Calculations on Al$_3$PSb$_2$ (I$\bar{4}$m2, tetragonal) (at 1.5 GPa) with AM05 yield a computed E$_g$^dir of 0.838 eV.

With HSE06, we obtain for Ge3Pb6C (R3m) a computed energy gap of 0.00 eV.

Calculations on V$_4$NiGa (Cmmm, orthorhombic) with PBEsol yield a min. optical phonon freq. at Γ (imag. as negative) of 17.50 1/cm.

Calculations on HfTiS$_4$ (P$\bar{3}$m1, trigonal) with PBEsol on HSE06 bands + SOC yield a μ$_h$ (⊥ c, 300 K) of 18.29 cm²/(V s), a hole mobility along the c axis at 300 K of 77.71 cm²/(V s), an average μ$_h$ in the strain plane at 300 K of 18.29 cm²/(V s) and a hole mobility perpendicular to the strained plane at 300 K of 77.71 cm²/(V s).